DFT results

HSE06 on r2SCAN geometries gives an H atom (neighbours Zn at 1.63 Å (which has 3 O), Zn at 2.13 Å (3 O), In at 2.16 Å (5 O); nearest O at 2.63 and 2.78 Å) at an O vacancy holding one H (charge 0; as H on metal; the missing O was bonded to 1 In, 1 Ga and 2 Zn; nearest metals Zn at 1.7 Å, In at 2.1 Å, Ga at 2.3 Å, Zn at 2.4 Å and In at 3.4 Å) in amorphous InGaZnO<sub>4</sub> generated with a cooling rate of 270 K/ps (remark: not checked against measurements; a learned potential made the glass; it may ionize in a larger cell; this form is never the stable one in HSE06) an isotropic ¹H hyperfine coupling of 131 MHz, a principal ¹H hyperfine value (smallest in size) of 124 MHz, a principal ¹H hyperfine value (middle in size) of 126 MHz and a principal ¹H hyperfine value (largest in size) of 143 MHz.